formula & system & method & remark & ground-state intrinsic atomic orbital (IAO) charge on the phosphorus atom [e] \\
\hline
Al$_{2}$O$_{3}$-on-silicon system with (001) substrate orientation & added P atom (bonded to 2 Si at 2.24 to 2.25 Å with an angle of 109°; 0.8 Å into the Si from the interface) at a Si dangling bond (backed by two Si and one O) with P in place of the Si (charge -1; spin moment 1 μB; 0.8 Å into the Si from the interface) in a stack & HSE06 hybrid DFT & one small model of the interface; includes a wider rearrangement of the stack & -0.13 \\